Computed values

Q: What does scalar-relativistic r²SCAN give for a pair of neutral Cr and Pt atoms in vacuum (lowest electronic state found)?
A: The energy of the next electron configuration found above the lowest at 1.5 Å separation is 0.52 eV, the energy of the next electron configuration found above the lowest at 1.6 Å separation is 0.65 eV, the energy of the next electron configuration found above the lowest at 1.8 Å separation is 0.25 eV and the energy of the next electron configuration found above the lowest at 2 Å separation is 0.05 eV.

Q: What does scalar-relativistic r²SCAN give for a pair of neutral Pd and Sn atoms in vacuum (lowest electronic state found)?
A: The energy of the next electron configuration found above the lowest at 1.8 Å separation is 0.46 eV, the energy of the next electron configuration found above the lowest at 2 Å separation is 0.54 eV and the energy of the next electron configuration found above the lowest at 2.2 Å separation is 0.49 eV.

Q: What does scalar-relativistic r²SCAN give for a pair of neutral He and Ta atoms in vacuum (lowest electronic state found)?
A: The energy of the next electron configuration found above the lowest at 2.2 Å separation is 0.07 eV, the energy of the next electron configuration found above the lowest at 2.4 Å separation is 0.13 eV, the energy of the next electron configuration found above the lowest at 2.6 Å separation is 0.13 eV, the energy of the next electron configuration found above the lowest at 2.8 Å separation is 0.08 eV, the energy of the next electron configuration found above the lowest at 3 Å separation is 0.05 eV and the energy of the next electron configuration found above the lowest at 3.25 Å separation is 0.02 eV.

Q: What does scalar-relativistic r²SCAN give for a pair of neutral Be and Ta atoms in vacuum (lowest electronic state found)?
A: The energy of the next electron configuration found above the lowest at 1.2 Å separation is 0.54 eV, the energy of the next electron configuration found above the lowest at 1.3 Å separation is 0.19 eV, the energy of the next electron configuration found above the lowest at 1.4 Å separation is 0.10 eV, the energy of the next electron configuration found above the lowest at 1.5 Å separation is 0.24 eV, the energy of the next electron configuration found above the lowest at 1.6 Å separation is 0.11 eV and the energy of the next electron configuration found above the lowest at 1.8 Å separation is 0.05 eV.

Q: What does scalar-relativistic r²SCAN give for a pair of neutral Cr and Ni atoms in vacuum (lowest electronic state found)?
A: The energy of the next electron configuration found above the lowest at 0.25 Å separation is 0.64 eV, the energy of the next electron configuration found above the lowest at 0.3 Å separation is 0.29 eV, the energy of the next electron configuration found above the lowest at 0.5 Å separation is 0.05 eV, the energy of the next electron configuration found above the lowest at 0.6 Å separation is 0.41 eV, the energy of the next electron configuration found above the lowest at 0.7 Å separation is 0.92 eV and the energy of the next electron configuration found above the lowest at 0.8 Å separation is 0.67 eV.

Q: What does scalar-relativistic r²SCAN give for a pair of neutral Ne and Sc atoms in vacuum (lowest electronic state found)?
A: The energy of the next electron configuration found above the lowest at 2.8 Å separation is 0.07 eV, the energy of the next electron configuration found above the lowest at 3 Å separation is 0.06 eV and the energy of the next electron configuration found above the lowest at 3.25 Å separation is 0.03 eV.

Q: What does scalar-relativistic r²SCAN give for a pair of neutral F and Sn atoms in vacuum (lowest electronic state found)?
A: The energy of the next electron configuration found above the lowest at 0.4 Å separation is 0.16 eV, the energy of the next electron configuration found above the lowest at 0.45 Å separation is 0.58 eV, the energy of the next electron configuration found above the lowest at 0.5 Å separation is 0.01 eV, the energy of the next electron configuration found above the lowest at 0.6 Å separation is 0.44 eV, the energy of the next electron configuration found above the lowest at 0.7 Å separation is 0.73 eV and the energy of the next electron configuration found above the lowest at 0.8 Å separation is 0.60 eV.

Q: What does scalar-relativistic r²SCAN give for a pair of neutral Be and Lu atoms in vacuum (lowest electronic state found)?
A: The energy of the next electron configuration found above the lowest at 2.2 Å separation is 0.27 eV and the energy of the next electron configuration found above the lowest at 2.4 Å separation is 0.09 eV.

Q: What does scalar-relativistic r²SCAN give for the isolated neutral Au–Au diatomic system (lowest electronic state found)?
A: The energy of the next electron configuration found above the lowest at 0.45 Å separation is 0.84 eV, the energy of the next electron configuration found above the lowest at 0.5 Å separation is 0.37 eV, the energy of the next electron configuration found above the lowest at 1.1 Å separation is 0.38 eV, the energy of the next electron configuration found above the lowest at 1.2 Å separation is 0.76 eV and the energy of the next electron configuration found above the lowest at 1.3 Å separation is 0.26 eV.

Q: What does scalar-relativistic r²SCAN give for a pair of neutral H and Ca atoms in vacuum (lowest electronic state found)?
A: The energy of the next electron configuration found above the lowest at 0.05 Å separation is 0.19 eV, the energy of the next electron configuration found above the lowest at 0.07 Å separation is 0.15 eV, the energy of the next electron configuration found above the lowest at 0.1 Å separation is 0.03 eV, the energy of the next electron configuration found above the lowest at 0.15 Å separation is 0.02 eV and the energy of the next electron configuration found above the lowest at 0.2 Å separation is 0.43 eV.

Q: What does scalar-relativistic r²SCAN give for a pair of neutral H and Ir atoms in vacuum (lowest electronic state found)?
A: The energy of the next electron configuration found above the lowest at 1.3 Å separation is 0.29 eV.

Q: What does scalar-relativistic r²SCAN give for an isolated pair of neutral Al and Ag atoms (lowest electronic state found)?
A: The energy of the next electron configuration found above the lowest at 1 Å separation is 0.02 eV, the energy of the next electron configuration found above the lowest at 1.1 Å separation is 0.38 eV, the energy of the next electron configuration found above the lowest at 1.2 Å separation is 0.57 eV, the energy of the next electron configuration found above the lowest at 1.3 Å separation is 0.27 eV, the energy of the next electron configuration found above the lowest at 1.4 Å separation is 0.04 eV and the energy of the next electron configuration found above the lowest at 1.5 Å separation is 0.14 eV.